ZrSi₅Ge₆ in C2; DFT (PBE) (remark: doubtful: it includes the strain energy of another functional's geometry); formation energy per atom: 0.2 eV/atom
RhNi2Ag in P3m1; PET-OMat-S (machine-learned potential); formation energy per atom: 0.2 eV/atom
ordered Sc₀.₅Al₀.₅N in Cm; PET-OMat-S+D3(BJ) (machine-learned potential); formation energy per atom: -1.7 eV/atom
InGa₂P₂As in P3m1; MACE-MPA-0 (machine-learned potential); formation energy per atom: -0.3 eV/atom